Simulation summary

ZrTiSiGe in Pm, -0.75% biaxial strain in the (001) plane
functional: PBEsol
maximum distance from Zr to its first-shell neighbors: 2.910 Å
(001) out-of-plane strain: 0.696 %